PBEsol gives Fe substituting for Cr in TiCrC2 [R-3m] (1 in 7) an electronic density of states near the Fermi level (within about 0.4 eV) of 0.545 states/eV per atom, a spin polarization near the Fermi level of -2.55 %, a net spin magnetic moment per cell of 2.78 μ_B and a largest single-site spin moment (m_max) of 1.452 μ_B.
PBE gives cuprostibite (Cu2Sb) an electronic density of states near the Fermi level (within about 0.4 eV) of 0.302 states/eV per atom.